{"formula": "single H atom adsorbed on Os(0001)", "xc": "transition-state theory on PBEsol with r2SCAN+rVV10's prefactor", "remark": "the same calculation in r2SCAN+rVV10 missed its lab check on barriers", "jump rate per path along the easiest diffusion direction at 25 °C [s⁻¹]": 1.7e+11, "jump rate per path along the easiest diffusion direction at 100 °C [s⁻¹]": 4.1e+11}
{"formula": "one Mg atom adsorbed on the (0001) face of Ru whose fcc hollows are saturated with H", "xc": "transition-state theory on r2SCAN+rVV10", "remark": "this method missed its lab check on barriers; a lower route may have been missed", "jump rate per path along the easiest diffusion direction at 25 °C [s⁻¹]": 110000, "jump rate per path along the easiest diffusion direction at 100 °C [s⁻¹]": 4.3e+06, "jump rate per path along the easiest diffusion direction at 250 °C [s⁻¹]": 2.8e+08, "jump rate per path along the easiest diffusion direction at 400 °C [s⁻¹]": 2.8e+09}
{"formula": "a single Co adatom on monolayer WSe2 under 3% of biaxial tension", "xc": "transition-state theory on rev-vdW-DF2 with r2SCAN+rVV10's prefactor", "remark": "the same calculation in r2SCAN+rVV10 missed its lab check on barriers; a lower route may have been missed; the adatom is metastable, as it's lower once it enters or rearranges the surface", "jump rate per path along the easiest diffusion direction at 25 °C [s⁻¹]": 0.044, "jump rate per path along the easiest diffusion direction at 100 °C [s⁻¹]": 38, "jump rate per path along the easiest diffusion direction at 250 °C [s⁻¹]": 86000, "jump rate per path along the easiest diffusion direction at 400 °C [s⁻¹]": 6.2e+06}
{"formula": "single Sb adatom on clean α-Al₂O₃(0001)", "xc": "transition-state theory on PBEsol with r2SCAN+rVV10's prefactor", "remark": "the same calculation in r2SCAN+rVV10 missed its lab check on barriers", "jump rate per path along the easiest diffusion direction at 25 °C [s⁻¹]": 2800, "jump rate per path along the easiest diffusion direction at 100 °C [s⁻¹]": 170000, "jump rate per path along the easiest diffusion direction at 250 °C [s⁻¹]": 1.7e+07, "jump rate per path along the easiest diffusion direction at 400 °C [s⁻¹]": 2.3e+08}
{"formula": "lone Ti adatom on 3% biaxially compressed Cu(110)", "xc": "transition-state theory on PBEsol with r2SCAN+rVV10's prefactor", "remark": "not checked against measurements; the adatom is metastable, as it's lower once it enters or rearranges the surface", "jump rate per path along the easiest diffusion direction at 25 °C [s⁻¹]": 1.2e+11}
{"formula": "C_1 on clean ZrN(100)", "xc": "transition-state theory on rev-vdW-DF2 with r2SCAN+rVV10's prefactor", "remark": "the same calculation in r2SCAN+rVV10 missed its lab check on barriers; the program warned about an electronic state", "jump rate per path along the easiest diffusion direction at 25 °C [s⁻¹]": 1.9e-20, "jump rate per path along the easiest diffusion direction at 100 °C [s⁻¹]": 6.6e-14, "jump rate per path along the easiest diffusion direction at 250 °C [s⁻¹]": 1.9e-06, "jump rate per path along the easiest diffusion direction at 400 °C [s⁻¹]": 0.027}
{"formula": "a single Na adatom on bare β-Mo2N(001)", "xc": "transition-state theory on r2SCAN+rVV10 with rev-vdW-DF2's prefactor", "remark": "this method missed its lab check on barriers; the slab's magnetism may be an artefact", "jump rate per path along the easiest diffusion direction at 25 °C [s⁻¹]": 9.9e+09, "jump rate per path along the easiest diffusion direction at 100 °C [s⁻¹]": 2.9e+10, "jump rate per path along the easiest diffusion direction at 250 °C [s⁻¹]": 9.8e+10}
{"formula": "Ti₁ on 3% biaxially strained (tensile) monolayer MoS₂", "xc": "transition-state theory on HSE06//r2SCAN+rVV10 with r2SCAN+rVV10's prefactor", "remark": "the same calculation in r2SCAN+rVV10 missed its lab check on barriers; the program warned about an electronic state; may depend on the cell and k-mesh; functionals disagree on its spin", "jump rate per path along the easiest diffusion direction at 25 °C [s⁻¹]": 810000, "jump rate per path along the easiest diffusion direction at 100 °C [s⁻¹]": 1.8e+07, "jump rate per path along the easiest diffusion direction at 250 °C [s⁻¹]": 6.5e+08, "jump rate per path along the easiest diffusion direction at 400 °C [s⁻¹]": 4.7e+09}
{"formula": "a single Co adatom on Mo(110) with Ta in a quarter of its top layer", "xc": "transition-state theory on r2SCAN+rVV10", "remark": "not checked against measurements; functionals disagree on its spin; the added element's arrangement is assumed", "jump rate per path along the easiest diffusion direction at 25 °C [s⁻¹]": 930, "jump rate per path along the easiest diffusion direction at 100 °C [s⁻¹]": 72000, "jump rate per path along the easiest diffusion direction at 250 °C [s⁻¹]": 1e+07, "jump rate per path along the easiest diffusion direction at 400 °C [s⁻¹]": 1.6e+08}
{"formula": "lone Co atom adsorbed on Ir(111) with both in-plane lattice constants expanded by 1.5%", "xc": "transition-state theory on r2SCAN+rVV10", "remark": "not checked against measurements", "jump rate per path along the easiest diffusion direction at 25 °C [s⁻¹]": 3.6e+08, "jump rate per path along the easiest diffusion direction at 100 °C [s⁻¹]": 2.1e+09, "jump rate per path along the easiest diffusion direction at 250 °C [s⁻¹]": 1.6e+10, "jump rate per path along the easiest diffusion direction at 400 °C [s⁻¹]": 5e+10}
{"formula": "a single Co adatom on bare β-Si3N4(0001)", "xc": "transition-state theory on r2SCAN+rVV10", "remark": "this method missed its lab check on barriers; the adatom is metastable, as it's lower once it enters or rearranges the surface; assumes that the spin changes freely along the path; the surface is metastable, as it has a lower form", "jump rate per path along the easiest diffusion direction at 25 °C [s⁻¹]": 4.4e-09, "jump rate per path along the easiest diffusion direction at 100 °C [s⁻¹]": 7.3e-05, "jump rate per path along the easiest diffusion direction at 250 °C [s⁻¹]": 4.7, "jump rate per path along the easiest diffusion direction at 400 °C [s⁻¹]": 2200}
{"formula": "single Si atom adsorbed on Rh(100)", "xc": "transition-state theory on PBEsol with r2SCAN+rVV10's prefactor", "remark": "the same calculation in r2SCAN+rVV10 missed its lab check on barriers", "jump rate per path along the easiest diffusion direction at 25 °C [s⁻¹]": 8.9e-11, "jump rate per path along the easiest diffusion direction at 100 °C [s⁻¹]": 3.7e-06, "jump rate per path along the easiest diffusion direction at 250 °C [s⁻¹]": 0.68, "jump rate per path along the easiest diffusion direction at 400 °C [s⁻¹]": 560}